## LaAl12O19 [P63mc], (0001) surface, ending in LaO3 over Al
DFT-r2SCAN results
work function: 2.5 eV

## Hf3BN2 (011) [Immm], outermost layer a half layer of Hf, subsurface N, Hf and B
DFT-r2SCAN results
work function: 2.4 eV

## filled β-Mn-type Mo3Pd2N (111), outermost layer Pd, subsurface Mo3N
DFT-r2SCAN results
work function: 4.1 eV

## MAB phase manganese aluminium boride (001), outermost layer AlB2, subsurface 2 Mn
DFT-r2SCAN results
work function: 5.0 eV

## ScAgGe (10-10) [P-62m], outermost layer ScAgGe, subsurface Ag
DFT-r2SCAN results
work function: 3.8 eV

## Mo2TeSe2S (0001) [P3m1], outermost layer S, subsurface Mo, S and Te
r²SCAN+rVV10 results
work function: 5.1 eV

## TaH (tantalum monohydride) [Cccm], (001) surface, outermost layer Ta, subsurface H
DFT-r2SCAN results
work function: 4.8 eV

## Cu6MgO8 (331) [Fm-3m], outermost layer 2 O, subsurface Cu3MgO2
DFT-r2SCAN results
work function: 6.0 eV